Sr₂Bi₂O₇ [Imma], Bi_{Sr} center, site 4a at 0 0 0 | hybrid DFT (HSE06) (remark: further charges may be stable) | transition level above valence band (+2/+1): 0.68 eV | transition level below conduction band (+2/+1): 0.99 eV | transition level above valence band (+1/0): 1.66 eV | transition level below conduction band (+1/0): 0.01 eV